Computed values

With GGA-PBEsol, we obtain for the (10-10) surface of Hf2ZrMo3N6 (P-62m) (13.2 Å film) a work function φ of 4.11 eV.